{"formula": "otherwise hydrogen-covered germanium (110) surface", "case": "reaction SiH2CH3* → SiH* + CH4(g) (elimination from an adsorbed fragment; the group's CH3 leaves with one of its own H atoms) at two bonded surface atoms (Ge-SiH2CH3 and Ge-H), surface supercell of 1.36 nm²", "xc": "rev-vdW-DF2//r2SCAN+rVV10", "remark": "not checked against measurements", "energy of reaction to the separated products [eV]": 1.48, "reaction energy, final state = products on the surface before desorption [eV]": 1.36, "energy required to desorb the gaseous product [eV]": 0.12}
{"formula": "reaction Mo((CH3)3CN)* → Mo(CH3C(CH2)(CH3)N)* + H* on Si-terminated Mo5Si3(110)", "xc": "optB88-vdW//rev-vdW-DF2", "remark": "this method puts whole depositions too far uphill", "reaction energy relative to isolated adsorbed species, without coadsorbate interactions [eV]": 0.08}